Task: estimate the DFT (PBEsol) result for magnesium at the Σ9 (221)[1-10] symmetric tilt grain boundary in fcc rhodium (areal solute density 1/0.87 nm⁻²) (remark: the same calculation in r2SCAN missed its lab check).
Answer: energy change on moving the solute from a substitutional site in bulk Rh to the most stable segregation site -0.17 eV